First-principles data

rhombohedral CoPdGe<sub>4</sub> (R-3m, No. 166) (-3% biaxial strain parallel to (0001), zero out-of-plane strain) was studied in PBEsol, where its density of states within about 0.2 eV of the Fermi level equals 0.323 states/eV per atom, its energy relative to the unstrained cell equals 26.66 meV/atom and its mean in-plane stress, positive in tension equals -9.243 GPa.

tetragonal Y<sub>3</sub>Si<sub>2</sub> (P4/mbm, No. 127) was studied in LDA, where its density of states within about 0.2 eV of the Fermi level equals 0.857 states/eV per atom.

rhombohedral GeSn<sub>9</sub> (R3m, No. 160) (+3% biaxial strain parallel to (0001), zero out-of-plane strain) was studied in HISS, where its density of states within about 0.2 eV of the Fermi level equals 0.043 states/eV per atom, its energy relative to the unstrained cell equals 21.62 meV/atom and its mean in-plane stress, positive in tension equals 3.240 GPa.

tetragonal AgCu<sub>2</sub>I<sub>4</sub> (P-42m, No. 111) (+2.4% biaxial strain parallel to (001), zero out-of-plane strain) was studied in r²SCAN, where its density of states within about 0.2 eV of the Fermi level equals 0.849 states/eV per atom, its energy relative to the unstrained cell equals 6.024 meV/atom and its mean in-plane stress, positive in tension equals 1.140 GPa.